At the r²SCAN level, Sm9Ga4 (space group I4/m) shows a ρλ product along the least favorable axis of 54.3 ×10⁻¹⁶ Ω m². At the r2SCAN+rVV10 level, YbMg₂Bi₂ (space group P-3m1) shows a mean Bader basin volume V_Bader of Yb of 19.4 Å3, a mean Bader basin volume V_Bader of Mg of 8.1 Å3 and a mean Bader basin volume V_Bader of Bi of 55.3 Å3. At the r²SCAN level, CaLa2Mg3 (space group P4/mmm) shows a mean atomic volume of 31.6 A^3/atom. According to r²SCAN, YRu₂Al₁₀ (space group Cmcm) has an interband ε_2 at 0.5 eV of 44, an interband ε_2 at 0.75 eV of 38, an interband ε_2 at 1 eV of 31, an interband ε_2 at 1.25 eV of 28, an interband ε_2 at 1.5 eV of 26 and an interband ε_2 at 2 eV of 35. At the r²SCAN level, Li₃YBi₂Se₆ (space group C2/m) shows a closest Li–Se contact distance of 2.79 angstrom, a closest Y–Se contact distance of 2.88 angstrom and a closest Bi–Se contact distance of 2.92 angstrom. At the r2SCAN+rVV10 level, Bi2ZnS4 (space group Fd-3m) shows a mean atomic volume of 24.7 A^3/atom. According to r²SCAN, Mg4AuZn3 (space group R-3m) has a ratio of absorption cross-section to particle volume for a small sphere suspended in water at wavelengths of 400 to 700 nm of 8.8 μm²/μm³ and a ratio of absorption cross-section to particle volume for a small sphere suspended in water at wavelengths of 700 to 1350 nm of 1.2 μm²/μm³. At the r2SCAN shifted to the HSE06 gap level, Ba2LaTaO6 (space group C2/m) shows a refractive index n_b at 589 nm of 2.05, a refractive index at 589 nm in a direction 22° from the a axis of 2.05 and a n(589 nm) at 14° from c of 2.07.